## tetragonal ZrSnO4 (zirconium tin oxide) [P-4m2]
revPBE results
calculated smallest direct gap: 1.919 eV

## rhombohedral PdAu intermetallic [R-3m]
BLYP results
volume: 17.7 Å³ per atom

## monoclinic ordered In0.5Ga0.5N [Cm], -1.5% biaxial strain in the (010) plane
MACE-MPA-0 (machine-learned potential) results
energy relative to the unstrained cell: 4.993 meV/atom
mean in-plane stress, positive in tension: -3.882 GPa

## Ag2Pb2Fe3O6 [C2/m]
PBE+U results
formation energy: -0.93 eV per atom